crystal, space group, system, method, remark, result
La3BiSe6, Cmc21, "(110) surface, ending in Se over La", r2SCAN+rVV10, -, "calculated Eg,surf 1.44 eV"
ε-TaN, P-62m, "neutral point defect V_N, N-rich growth conditions", r2SCAN, -, ΔEf 3.81 eV
LaSbOTe₂, P4/nmm, -, r2SCAN+rVV10, -, E_form -1.69 eV/atom
(001)-oriented orthorhombic CsReO₄ surface, -, "outermost layer 2 O, subsurface Cs, from the bulk band edges", r2SCAN, -, ionization potential (IP) 7.45 eV
BaY₂Te₄, Pnma, "point defect K_Ba, growth conditions giving the lowest defect formation energy", r2SCAN+rVV10 with HSE06 band edges, -, "E_f(q = 0, EF = E_VBM) 0.63 eV; E_f(q = -1, EF = E_VBM) 0.66 eV"
(001)-oriented RuGa₃ surface, P4₂/mnm, "outermost layer half a plane of Ga, subsurface Ga and, on the other side, outermost layer half a plane of Ga, subsurface RuGa", r2SCAN, -, surface energy γ̄ (mean of top and bottom surfaces) 1.67 J/m^2; isotropic part of the mean tensile surface stress 0.8 N/m
CoSn₀.₇₅Pt₀.₂₅F₆, R-3, randomly substituted solid solution, r2SCAN+U, -, cell volume per atom 13.1 Å³/atom
CaYCuTe3, P21/m, "(001) surface, ending in 2 Te over Y, from the bulk band edges", HSE06, -, ionization potential (IP) 5.10 eV
Ca₂ZnO₃, Cmc2₁, point defect Li_Ca, r2SCAN with HSE06 band edges, further charges may be stable, 300 K emission peak width (FWHM) for capture of a CBM electron by the 0 charge state 0.56 eV
Y₆WO₁₂, R-3, "point defect N_O, crystallographic site 18f, atomic coordinates (0.04, 0.18, 0.89)", r2SCAN with HSE06 band edges, -, 300 K emission peak width (FWHM) for capture of a CBM electron by the 0 charge state 0.75 eV
Sr2ZnAl, R3m, -, r2SCAN+rVV10, -, out-of-plane distance between a layer's outermost nuclei 4.07 Å; relaxation strain of the exfoliated layer 1.3 %; interlayer distance in the bulk crystal 8.06 Å; shortest interlayer contact 4.56 Å
(101)-oriented oP10-CrB₄ surface, -, "outermost layer B, subsurface B and Cr", r2SCAN, -, surface energy 2.45 J/m^2
(110)-oriented C-type La₂O₃ surface, -, "outermost layer La₄O₆, subsurface LaO₂, from the bulk band edges", HSE06, -, ionization potential (IP) 5.02 eV
β-V2O5, P21/m, "S on O's site, site 2e at 0.68 0.25 0.0", r2SCAN+rVV10 with HSE06 band edges, further charges may be stable, number of unpaired electrons in the +4 charge state 0.00; number of unpaired electrons in the +2 charge state 0.00; number of unpaired electrons in the +1 charge state 1; number of unpaired electrons in the 0 charge state 0.00
Bi₇Nb₃O₁₈, P1, -, r2SCAN, -, distance to the convex hull 1 meV/atom; cohesion energy 5.03 eV/atom; crystal density 8.20 g/cm³; energy of formation including the spin-orbit interaction -1.827 eV/atom
Al₄TiO₈, C2/m, point defect Al_Ti, r2SCAN with HSE06 band edges, further charges may be stable, "ZPL energy for electron capture by the 0 charge state 2.41 eV; relaxation energy E_rel (electron capture, initial charge 0) 1.33 eV; average vibrational quantum for electron capture by a centre of charge 0 74 meV; HR factor S, lower limit (e⁻ capture, charge state 0) 17.9; configuration-coordinate crossing-point barrier for electron capture by the 0 charge state 0.22 eV; emission maximum assuming radiative electron capture by a center of charge 0 1.08 eV"
(100)-oriented Ba₂Cu₂O₅ surface, Pna2₁, "outermost layer O (out of BaO), subsurface Cu, Ba (out of BaO) and O", r2SCAN, -, surface energy 1.07 J/m^2
PNF₂, Cmc2₁, point defect F_N, DD-RSH-CAM, -, charge-state transition level (2+/+) referenced to the VBM 0.83 eV; charge-state transition level (2+/+) under the CBM 9.81 eV; charge-state transition level (+/0) referenced to the VBM 3.37 eV; charge-state transition level (+/0) under the CBM 7.27 eV
C-type Y₂O₃, -, -, r2SCAN, -, Y–O nearest-neighbor distance 2.25 Å
(110)-oriented Na₃AlP₂ surface, Ibam, "outermost layer half a plane of Na, subsurface Na", r2SCAN, -, "calculated Eg,surf 1.26 eV"
AgIn₅Se₈, P-42m, "point defect V_Se, Wyckoff 4n, x = 0.28, y = 0.28, z = 0.88", DD-RSH-CAM, -, charge-state transition level (2+/0) referenced to the VBM 0.38 eV; charge-state transition level (2+/0) under the CBM 1.12 eV
Sr₃FeRhO₇, I4mm, -, r2SCAN, -, total magnetic moment per atom 0.41 μB per atom
ordered zinc-blende Si₀.₅Ge₀.₅, -, "Mg diffusing interstitially, +2 charge state", RPA+ on HSE06's orbitals, -, three-dimensional diffusion barrier 0.93 eV
perovskite BaHfS₃, -, "Ba_Hf + Hf_Ba antisite pair, charge: 0", r2SCAN, -, swap energy ΔE_swap for two nearby atoms 4.14 eV